r²SCAN+rVV10 predicts that Pnma LaLuO3(100) on Fm-3m Ag(110) (remark: this method missed its lab check) has a static permittivity of the film's bulk crystal along the normal of 25.0 and an electronic permittivity of the film's bulk crystal along the normal of 4.44.
r²SCAN+rVV10 gives the LaYO3(100) [Pnma]/Ni(110) [Fm-3m] interface (remark: this method missed its lab check) a static permittivity of the film's bulk crystal along the normal of 27.6 and an electronic permittivity of the film's bulk crystal along the normal of 4.32.